Calculated properties

With DFT-r2SCAN, we obtain for orthorhombic Ca₅Al₂P₆ (space group Pbam, #55) a formation energy of -1.21 eV per atom.
Calculations on trigonal Rb₃Au₃Zn₄ (space group P3̄m1, #164) (spin-orbit: if heavy) with the Boltzmann equation for a metal (r2SCAN, scaled by Ziman's formula, with PBEsol's spin-orbit correction) yield a phonon-limited resistivity at 77 K by Ziman's formula in r2SCAN, with any correction for spin-orbit coupling of 5.28 μΩ cm.